SOGGA gives Sr3Pd6Sn3AsP2 (Fmm2) (remark: doubtful: it includes the strain energy of another functional's geometry) a ΔE_mix vs. I4mm SrPd₂SnP and I4mm SrPd₂SnAs of -4.958 meV per atom.